{"compound": "Nb4N3", "space_group": "I4/mmm, no. 139", "system": "Ag diffusing by the vacancy mechanism, substitutional on the Nb site, paired with V_Nb", "method": "optB86b-vdW on r²SCAN geometries", "remark": "the same calculation in r2SCAN missed its lab check", "extrinsic diffusion activation energy (fixed vacancy concentration) [eV]": 3.15}
{"compound": "W/o-Hf0.5Zr0.5O2/W stack in short circuit ((001)-oriented Pca2_1 film, (110)-oriented metal)", "system": "N = 8 cation planes, ordered solid solution, bcc W coherently strained to the film, abrupt single-domain slab, P measured from cubic Fm-3m fluorite, one monolayer of Pt in place of the top electrode's first plane, polarized toward the top interface", "method": "PBEsol on r²SCAN+rVV10 geometries", "remark": "not checked against measurements; an electrode reconstructed", "ΔΦ_B,n,top relative to the unmodified interface [eV]": 1.05}